DFT results

formula  space group  system  method  result
monoclinic Ba<sub>2</sub>SiSe<sub>2</sub>S<sub>2</sub>  #11  -  a learned potential, on slabs that it relaxed and DFT didn't  average surface energy of the equilibrium crystal shape from slabs relaxed with a machine-learned potential rather than DFT 0.42 J/m^2; relative area of the predominant {hkl} family on the equilibrium crystal shape (ECS), from MLIP-optimized slabs without DFT reoptimization 36 %; Wulff shape flatness (MLIP-relaxed slabs, no DFT relaxation) 1.19; equilibrium morphology elongation (slabs optimised with an ML potential, not with DFT) 1.04; Wulff shape sphericity (MLIP-relaxed slabs, no DFT relaxation) 0.87
(010) fergusonite yttrium niobate surface  -  -  r2SCAN  valence band maximum below the vacuum level 7.76 eV
tetragonal Na<sub>2</sub>CdSnS<sub>4</sub>  #82  -  HSE06  calculated E<sub>g</sub> 3.02 eV
HfTa3Ga2  Fmm2  (111) surface  r2SCAN  surface energy γ 2.44 J/m^2